Computed values

Compound & Space group & Case & Method & ΔE_LDA vs. competing-phase mixture [meV atom⁻¹] \\
\hline
Li2CaSiO4 & I-42m, tetragonal & compare: mixture & LDA against the same mixture & -26 \\